Calculated properties

At the r2SCAN level, PuSi (F-43m, cubic) (remark: not the ground state) shows a formation energy of 0.69 eV per atom. According to optB88-vdW, Sr2Se3 (P-1, triclinic) has a conduction-band effective mass of 0.30 m_0.